DFT results

Formula & Symmetry & Theory & Enthalpy of formation [eV/atom] \\
\hline
HfGeO4 & Pmn21 & MACE-MPA-0 (machine-learned potential) & -2.7 \\